According to HSE06 on r²SCAN geometries, a Zn atom (neighbours O at 1.90, 1.97, 2.03 and 2.08 Å; nearest metal Zn at 2.99 Å; 3.94 Å from the defect) at interstitial H (charge 0; as H on metal; nearest metals Zn at 1.7 Å, Zn at 1.8 Å, Zn at 1.9 Å, Zn at 2.8 Å and Zn at 3.5 Å) in Ga-Zn-O in the amorphous phase (Ga:Zn at. ratio 1:2) (remark: a learned potential made the glass; the structure isn't a minimum in HSE06; the isotropic part lacks core polarization; this form is never the stable one in HSE06) has a ⁶⁷Zn isotropic hf coupling of -8.1 MHz, a ⁶⁷Zn hyperfine tensor eigenvalue closest to zero of -5.4 MHz, an intermediate-magnitude principal value of the ⁶⁷Zn hyperfine tensor of -9.3 MHz and a largest-magnitude principal value of the ⁶⁷Zn hyperfine tensor of -9.7 MHz.
At the LDA + Kubo-Greenwood on PBEsol geometries level, randomly placed Hf atoms on Al sites in Al3Hf in I4/mmm (D022 structure, 6.2 per 100 lattice sites, or 8% of the Al sites, atoms at rest, averaged over directions) (remark: not checked against measurements; spin-orbit coupling, which is left out, would probably raise it) shows a residual (zero-temperature) resistivity of 145 μΩ cm and a residual electrical resistivity normalized by defect concentration of 23 μΩ cm per % of sites.